Computed values

| compound | symmetry | system | functional | remark | result |
|---|---|---|---|---|---|
| CoPtSi4 | No. 166 | neutral cobalt antisite on the platinum site, supercell of 24 atoms | PBE | - | average DOS within approximately ±0.4 eV of the Fermi level 0.250 states/eV per atom |
| ordered Si1.5Ge0.5C | No. 25 | indium on the silicon site (site 2 of 4), 1 in every 12 substituted | PBEsol | - | average DOS within approximately ±0.4 eV of the Fermi level 0.115 states/eV per atom |
| WMo2CrN4 | No. 156 | - | PBEsol | doubtful | average DOS within approximately ±0.4 eV of the Fermi level 0.548 states/eV per atom |
| Mg3ZnIn2 | P-62m | neutral In vacancy, 36-atom cell | PBE | - | average DOS within approximately ±0.4 eV of the Fermi level 0.413 states/eV per atom |
| β-molybdenum diboride | - | - | PBEsol | - | average DOS within approximately ±0.4 eV of the Fermi level 0.289 states/eV per atom |
| SnGeSi | No. 156 | neutral germanium vacancy (next to 4 Sn), supercell of 24 atoms | r2SCAN | - | average DOS within approximately ±0.4 eV of the Fermi level 0.241 states/eV per atom |
| NbSiC2 | R3m | - | BLYP | - | average DOS within approximately ±0.4 eV of the Fermi level 0.414 states/eV per atom |
| IrNiAs | No. 129 | neutral iridium antisite on the arsenic site, supercell of 24 atoms | PBE | - | average DOS within approximately ±0.4 eV of the Fermi level 0.704 states/eV per atom |
| TiAg | No. 129 | neutral titanium self-interstitial, supercell of 32 atoms | r2SCAN | - | average DOS within approximately ±0.4 eV of the Fermi level 0.532 states/eV per atom |
| Mn2FeCo3Ni6 | Pmm2 | Li substituting for Ni (site 5 of 6), 16.7% Li | r2SCAN | - | average DOS within approximately ±0.4 eV of the Fermi level 0.673 states/eV per atom; near-EF spin polarization -55.56 %; total magnetic moment per cell 18.89 Bohr magnetons; maximum local spin moment 3.639 Bohr magnetons |
| Pt3S2Se4 | No. 12 | - | r2SCAN+rVV10 | - | average DOS within approximately ±0.4 eV of the Fermi level 0.123 states/eV per atom |
| TaC | P63mc | neutral C interstitial, 32-atom cell | PBEsol | - | average DOS within approximately ±0.4 eV of the Fermi level 0.343 states/eV per atom |